DFT results

According to DFT-PBEsol, the (001) surface of LiAlO2 (P41212) (11.0 Å film) has a conduction band minimum below the vacuum level of 2.5 eV.

At the DFT (r2SCAN) level, a sheet of CoSBr (Pmmn) (1 layer) shows a conduction band minimum below the vacuum level of 5.8 eV.

According to DFT (r2SCAN), a (11-20)-oriented surface of In4NP3 (R3m) (10.2 Å film) has a conduction band minimum below the vacuum level of 4.6 eV.

According to DFT-PBE, a (0001)-oriented surface of low quartz (silica) (7.3 Å film) has a conduction band minimum below the vacuum level of 4.7 eV. Experiment gives SiO2 (amorphous) an electron affinity of 0.9 eV (300 K, approximate).

At the DFT-PBE level, the (100) surface of SiGe (Pnma) (16.3 Å film, hydrogen-capped) shows a conduction band minimum below the vacuum level of 3.9 eV.

According to DFT-PBEsol, a (100)-oriented surface of In2PBr (Pmn21) (6.2 Å film) has a conduction band minimum below the vacuum level of 4.4 eV.

At the DFT-PBE level, a (11-20)-oriented surface of ordered Ga0.5Al0.5N (R3m) (9.5 Å film) shows a conduction band minimum below the vacuum level of 3.7 eV.

According to revTPSS, a (100)-oriented surface of ordered Ge0.5Sn0.5O2 (Cmmm) (13.1 Å film) has a conduction band minimum below the vacuum level of 7.2 eV.

At the DFT-PBE level, a (100)-oriented surface of ordered Hf0.5Ti0.5O2 (P-421m) (4.7 Å film) shows a conduction band minimum below the vacuum level of 3.8 eV.

According to HSE06@PBE, a (11-20)-oriented surface of alpha-germanium telluride (4.2 Å film) has a conduction band minimum below the vacuum level of 3.9 eV. Experiment gives GeTe (R3m) an electron affinity of 4.2 eV (2e+20 carriers per cm³, from Al-Al2O3-GeTe junction, tunnelling).

According to optB86b-vdW, the (10-10) surface of wurtzite ZnS (P63mc) (13.1 Å film) has a conduction band minimum below the vacuum level of 3.9 eV. When ZnS (phase not stated) is measured, the electron affinity is 3.9 eV (300 K).

According to HSE03, a 2D slab of BiScSTe2 (remark: doubtful) has a conduction band minimum below the vacuum level of 4.9 eV.

At the DFT (r2SCAN) level, a (001)-oriented surface of α-cristobalite-like carbon dioxide (P41212) (4.2 Å film) shows a conduction band minimum below the vacuum level of 3.7 eV.

According to DFT-PBEsol, a (010)-oriented surface of CdHgZnTe3 (Imm2) (4.5 Å film) has a conduction band minimum below the vacuum level of 3.6 eV.

According to DFT-PBE, a 2D slab of ordered MoSe0.5S1.5 has a conduction band minimum below the vacuum level of 4.0 eV.

At the HSE06@PBE level, a (010)-oriented surface of CdZn2SSe2 (Cm) (6.1 Å film) shows a conduction band minimum below the vacuum level of 3.7 eV.